Cs2TeI4 [P4/mmm] (gap: HSE06, wavelength: 589, thickness: 500) was studied in r2SCAN+rVV10, where its calculated Kane parameter Ep for the transition across the lowest direct bandgap equals 0.00 eV.
Within r2SCAN+rVV10, Sn2OF2 [C2/m] is found to have a calculated Kane parameter Ep for the transition across the lowest direct bandgap of 2.72 eV.
InGaS2 [R3m] was studied in r2SCAN+rVV10, where its calculated Kane parameter Ep for the transition across the lowest direct bandgap equals 2.33 eV and its calculated absorption onset offset E_onset − Eg equals 0.24 eV.
CsNbS2 [P63/mmc] was studied in r2SCAN+rVV10, where its calculated Kane parameter Ep for the transition across the lowest direct bandgap equals 2.63 eV.
Li4Cd3ZnP4 [I-42m] (gap: HSE06, wavelength: 1550, thickness: 500) was studied in DFT-r2SCAN, where its calculated Kane parameter Ep for the transition across the lowest direct bandgap equals 6.78 eV.
Na2PtSe2 [Cmc21] was studied in r2SCAN+rVV10, where its calculated Kane parameter Ep for the transition across the lowest direct bandgap equals 0.09 eV and its calculated absorption onset offset E_onset − Eg equals 0.60 eV.
Within DFT-r2SCAN, RbNaSn2P2 [P-3m1] is found to have a calculated Kane parameter Ep for the transition across the lowest direct bandgap of 2.26 eV.
Ca5AsCl7 [R-3m] was studied in DFT-r2SCAN, where its calculated Kane parameter Ep for the transition across the lowest direct bandgap equals 1.47 eV.
rock-salt BaS [Fm-3m] was studied in r2SCAN+rVV10, where its calculated Kane parameter Ep for the transition across the lowest direct bandgap equals 2.24 eV.
Within r2SCAN+D4, SbSCl [Pna21] is found to have a calculated Kane parameter Ep for the transition across the lowest direct bandgap of 0.00 eV.
Within DFT-r2SCAN, Zn6Ge3Se5S7 [Cm] is found to have a calculated Kane parameter Ep for the transition across the lowest direct bandgap of 2.66 eV.
Within r2SCAN+rVV10, Cs3S4I9 [P2] (gap: HSE06, wavelength: 589, thickness: 500) is found to have a calculated Kane parameter Ep for the transition across the lowest direct bandgap of 0.20 eV.
CaYAgS3 [R3m] was studied in DFT-r2SCAN, where its calculated Kane parameter Ep for the transition across the lowest direct bandgap equals 0.00 eV.
Within r2SCAN+rVV10, Na2MgCdP2 [Ibam] is found to have a calculated Kane parameter Ep for the transition across the lowest direct bandgap of 2.93 eV and a calculated absorption onset offset E_onset − Eg of 0.15 eV.
Within r2SCAN+rVV10, potassium antimonide (K3Sb) [P63/mmc] is found to have a calculated Kane parameter Ep for the transition across the lowest direct bandgap of 1.68 eV and a calculated absorption onset offset E_onset − Eg of 0.11 eV.
Within r2SCAN+rVV10, K2Na2BaP2 [R-3m] is found to have a calculated Kane parameter Ep for the transition across the lowest direct bandgap of 3.09 eV.
Within DFT-r2SCAN, SrHgTi2O6 [P42/nmc] is found to have a calculated Kane parameter Ep for the transition across the lowest direct bandgap of 0.00 eV.
NbOClF [C2] was studied in r2SCAN+rVV10, where its calculated Kane parameter Ep for the transition across the lowest direct bandgap equals 0.01 eV.
Within r2SCAN+rVV10, CsCdSb [P63/mmc] is found to have a calculated Kane parameter Ep for the transition across the lowest direct bandgap of 10.71 eV.
Within r2SCAN+rVV10, CaTiN2 [P4/nmm] is found to have a calculated Kane parameter Ep for the transition across the lowest direct bandgap of 2.58 eV.
Within r2SCAN+rVV10, K2AuSb [Cmcm] is found to have a calculated Kane parameter Ep for the transition across the lowest direct bandgap of 0.38 eV.
Within DFT-r2SCAN, InSnF3 [R3m] is found to have a calculated Kane parameter Ep for the transition across the lowest direct bandgap of 8.43 eV.
NaCuS [Cmcm] was studied in r2SCAN+rVV10, where its calculated Kane parameter Ep for the transition across the lowest direct bandgap equals 3.19 eV.
Y4CdCl12 [C2/m] was studied in r2SCAN+rVV10, where its calculated Kane parameter Ep for the transition across the lowest direct bandgap equals 0.01 eV.
Within DFT-r2SCAN, Ba2TiSnO6 [Fm-3m] is found to have a calculated Kane parameter Ep for the transition across the lowest direct bandgap of 0.00 eV.
MgHgO2 [R-3m] was studied in r2SCAN+rVV10, where its calculated Kane parameter Ep for the transition across the lowest direct bandgap equals 0.03 eV.
Within r2SCAN+rVV10, KCuZrSe3 [Cmcm] is found to have a calculated Kane parameter Ep for the transition across the lowest direct bandgap of 0.20 eV.
Within DFT-r2SCAN, MgInF3 [Pm-3m] is found to have a calculated Kane parameter Ep for the transition across the lowest direct bandgap of 4.44 eV.
Al2WO6 [P-31m] was studied in r2SCAN+rVV10, where its calculated Kane parameter Ep for the transition across the lowest direct bandgap equals 0.73 eV.
Within r2SCAN+rVV10, LuWSe2Br3 [P3] is found to have a calculated Kane parameter Ep for the transition across the lowest direct bandgap of 3.02 eV.
Within r2SCAN+rVV10, chalcopyrite lithium indium telluride [I-42d] is found to have a calculated Kane parameter Ep for the transition across the lowest direct bandgap of 2.78 eV and a calculated absorption onset offset E_onset − Eg of 0.09 eV.
Within DFT-r2SCAN, K2S2O7 [C2] is found to have a calculated Kane parameter Ep for the transition across the lowest direct bandgap of 0.01 eV.